DFT results

## Au4AgSn (010) in No. 12, 13.2 Å thick film
PBEsol results
surface energy: 1.11 J/m²

## Mg3Hg2ZnTe6 in No. 156, neutral magnesium vacancy (site 3 of 3), supercell size: 36 atoms
PBEsol results
calculated widest gap near the Fermi level: 0.261 eV
calculated gap between filled and empty levels: 0.000 eV

## Ti2Co2Al in No. 127
EAM (force field) results
remark: doubtful: it relaxed to a cell whose proportions differ from the given one's by over 8%; without LO-TO splitting
top optical phonon: 336 cm⁻¹

## RhCo2Al3 in P4/mmm
HSE06 results
density of states within about 0.2 eV of the Fermi level: 0.251 states/eV per atom
spin polarisation near the Fermi level: 20.85 %
largest spin moment on one atom: 0.922 μB

## Cs2VCl4Br2 in No. 139, rubidium-for-cesium substitution, 1 of 8 replaced
PBEsol+DMFT results
largest lasting moment of a d shell in the paramagnet: 1.094 μB
largest instantaneous moment of a d shell: 1.693 μB

## Ag5Cu2 in No. 139
PET-MAD-S 1.6 (machine-learned potential) results
bulk modulus: 95 GPa

## Ta2Mo9 in P-1, (001) surface, 13.6 Å film
r²SCAN+SOC results
work function: 3.76 eV

## ReGa3 in No. 136
PBEsol results
lattice constant a: 6.467 Å
lattice constant c: 7.006 Å
density: 8.964 g/cm³
mean distance to the nearest neighbour: 2.495 Å
shortest distance between two atoms: 2.491 Å

## InSbTe3 in No. 62, two-dimensional structure, 2L
rVV10 results
calculated smallest direct gap: 0.710 eV

## CaCuBi in F-43m, (110) surface, 7.0 Å film
PBEsol results
electron affinity: 3.55 eV

## ilmenite-type zinc metatitanate (10-11) in No. 148, 12.5 Å thick film
HISS results
calculated smallest direct gap: 5.486 eV
experiment: bulk ZnTiO3 (R-3): band gap = 3.06 eV

## Au in Fm-3m
LDA results
density of states within about 0.2 eV of the Fermi level: 0.285 states/eV per atom
mean Fermi velocity: 13.32 10⁵ m/s